Task: estimate the LDA result for tetragonal (P42/nmc) Hf0.75Zr0.25O2 with Sr on 6.25% of the cation sites and compensating vacancies on 3.12% of the O sites (stress-free, one quasi-random Hf23Zr7Sr2O62 cell) (remark: not checked against measurements; the tetragonal cell is distorted, and is tetragonal only on average).
Answer: calculated band gap (counting any defect levels) 4.03 eV